We ran HSE06 ΔSCF on r2SCAN geometries on an O atom (of a hydroxyl; neighbours Ga at 1.96 Å (which has 5 O), Zn at 1.98 Å (4 O); H at 0.968 Å; 0.97 Å from the defect) at interstitial H (charge -1; as a hydroxyl; nearest metals Ga at 2.4 Å, Zn at 2.5 Å, Ga at 3.1 Å, Ga at 3.6 Å and Zn at 3.6 Å) in low-density amorphous InGaZnO4 (5.24 g/cm³) (remark: a learned potential made the glass; it may ionize in a larger cell; metals trap two of the electrons, and in HSE06 such forms are almost never as stable as charge +1; includes a lasting rearrangement of the glass; without the cell's charged background, about 0.2 eV higher per unit of positive charge) and found that its XPS chemical shift ΔE_b of the O 1s level relative to its mean in the defect-free film is 1.10 eV.